| crystal | space group | system | functional | result |
|---|---|---|---|---|
| Cu2WTe4 | I-42m, no. 121 | temperature: 600, bands: hse06, carriers: holes, doping: 19 | phonons at Γ and the response to a field (r²SCAN) | static dielectric constant used in AMSET 9.8; polar phonon effective energy ħω_eff 15 meV |
| Ca7Pb6La2Ge6Si3O34 | P-6, no. 174 | - | DD-RSH-CAM with spin-orbit coupling | calculated bandgap 4.7 eV |